Calculations on ordered Rb$_{0.5}$Li$_{0.5}$PuS$_{2}$ (Cmcm, no. 63) with r²SCAN yield a heat of formation of -1.96 eV per atom.
With r2SCAN+U+rVV10, we obtain for Tl$_{2}$VBr$_{5}$ (Cmcm, no. 63) a heat of formation of -0.98 eV per atom.
Calculations on SrPuRuO$_{6}$ (P-31c, no. 163) with r²SCAN yield a heat of formation of -2.37 eV per atom.
Calculations on Na$_{2}$RhP$_{2}$ (P4/mbm, no. 127) with r²SCAN yield a heat of formation of -0.69 eV per atom.
Calculations on ScNi$_{2}$Ge (P6$_{3}$/mmc, no. 194) with r²SCAN yield a heat of formation of -0.64 eV per atom.
With r²SCAN, we obtain for ScPd$_{2}$Pt (P4/mmm, no. 123) a heat of formation of -0.96 eV per atom.
Calculations on Sc$_{4}$NiZn$_{2}$Ga (R-3m, no. 166) with r²SCAN yield a heat of formation of -0.49 eV per atom.
With r²SCAN, we obtain for CmRuCu (Imma, no. 74) a heat of formation of -0.22 eV per atom.
Calculations on SrPdGeN (P4/nmm) with r²SCAN yield a heat of formation of -0.79 eV per atom.
Calculations on YGa$_{4}$ (Imma, no. 74) with r²SCAN yield a heat of formation of -0.43 eV per atom.
With r2SCAN+rVV10, we obtain for RbBaNpS4 (I4mm) a heat of formation of -1.79 eV per atom.
Calculations on Sc (R-3m, no. 166) with r²SCAN yield a heat of formation of 0.02 eV per atom.
Calculations on Ba$_{3}$Al$_{5}$ (P6$_{3}$/mmc, no. 194) with r²SCAN yield a heat of formation of -0.29 eV per atom.
With r²SCAN, we obtain for NdCuSi (P6$_{3}$/mmc, no. 194) a heat of formation of -0.68 eV per atom.
Calculations on Mn$_{4}$GaGeC$_{2}$ (P-6m2, no. 187) with r²SCAN yield a heat of formation of -0.10 eV per atom.
Calculations on SrCo4Ge6 (I-42m) with r²SCAN yield a heat of formation of -0.18 eV per atom.
With r2SCAN+rVV10, we obtain for Pd(IO3)2 (Pbca) a heat of formation of -0.35 eV per atom.
Calculations on V$_{2}$Co$_{3}$Ni$_{3}$ (Pmmm, no. 47) with r²SCAN yield a heat of formation of -0.11 eV per atom.
With r²SCAN, we obtain for Ta7Mo5 (Cmmm) a heat of formation of -0.12 eV per atom.
With r²SCAN, we obtain for Ca$_{2}$LaSiN (P4/mmm, no. 123) a heat of formation of -0.97 eV per atom.
With r²SCAN, we obtain for TiPdAuGa (F-43m) a heat of formation of -0.50 eV per atom.
Calculations on Ce$_{4}$CIBr$_{4}$ (C2/m, no. 12) with r2SCAN+U yield a heat of formation of -1.65 eV per atom.
With r2SCAN+rVV10, we obtain for Cs$_{2}$NaPa$_{3}$S$_{8}$ (R3m, no. 160) a heat of formation of -1.76 eV per atom.
With r²SCAN, we obtain for La$_{2}$Sc$_{3}$Ge$_{4}$ (P2$_{1}$/c, no. 14) a heat of formation of -0.97 eV per atom.